- LaMgIrSi2 (I-4m2): DFT-r2SCAN ratio of absorption cross-section to particle volume for a small sphere suspended in water at wavelengths of 400 to 700 nm 16 μm²/μm³, ratio of absorption cross-section to particle volume for a small sphere suspended in water at wavelengths of 700 to 1350 nm 6.8 μm²/μm³
- UOSe (P4/nmm): DFT-r2SCAN U atomic magnetic moment μ(U) 1.73 μB, O atomic magnetic moment μ(O) -0.05 μB, Se atomic magnetic moment μ(Se) -0.05 μB [observed: ordered moment 2.2 μB (for U, 4.2 K)]
- RbNa3Ag2Sb2 (Pm): r2SCAN+rVV10 density of states effective mass for electrons 0.28 m_e, CB effective density of states at room temperature 3.7e+18 cm⁻³, CB1–CB2 separation 0.61 eV, hole effective mass 0.65 m_e, effective hole mass for density of states calculations 1.1 m_e, effective density of states for holes at room temperature 3e+19 cm⁻³
- Ba6RhP2Cl3 (C2/m): r2SCAN+rVV10 average volume per atom 34 A^3/atom
- ScCoPdIn (F-43m): DFT-r2SCAN imaginary part of the interband dielectric function at 0.5 eV 17, imaginary part of the interband dielectric function at 0.75 eV 17, imaginary part of the interband dielectric function at 1 eV 45, imaginary part of the interband dielectric function at 1.25 eV 41, imaginary part of the interband dielectric function at 1.5 eV 19, imaginary part of the interband dielectric function at 2 eV 14
- Y2SnS4 (Fd-3m): r2SCAN+rVV10 average volume per atom 27 A^3/atom
- La4As3S (Cmmm): r2SCAN+rVV10 principal EFG component V_zz at the S site 0.59 ×10²¹ V/m², S-site field-gradient asymmetry parameter 0.40, S quadrupolar coupling magnitude 0.997 MHz, highest zero-field quadrupole resonance frequency of the S nuclei 0.512 MHz
- Sr2BiTe (Cmcm): r2SCAN+rVV10 nearest-neighbour Sr–Te distance 3.28 Å, nearest-neighbour Sr–Bi distance 3.37 Å
- Nb3Cr3C (Fd-3m): DFT-r2SCAN solar absorptance of an opaque sample 38 %, VLT (10 nm film) 13 %, ⟨ε_2^inter⟩ (800–2500 nm) 65
- Y12Cu6In (Im-3): DFT-r2SCAN ratio of absorption cross-section to particle volume for a small sphere suspended in water at wavelengths of 400 to 700 nm 23 μm²/μm³, ratio of absorption cross-section to particle volume for a small sphere suspended in water at wavelengths of 700 to 1350 nm 5.4 μm²/μm³
- SrZnOTe (P63mc): DFT-HSE06 theoretical minimum direct energy gap 2.89 eV, bandgap calculated with spin–orbit coupling (SOC) 2.60 eV, theoretical minimum vertical band gap in the presence of SOC 2.60 eV
- Ba3Ca4Sn4 (Immm): DFT-r2SCAN band gap pressure coefficient -18.4 meV/GPa, theoretical band gap volume deformation potential 0.56 eV, theoretical slope of the minimum direct gap vs. ln(V/V_0) -0.40 eV, bulk modulus B 30.4 GPa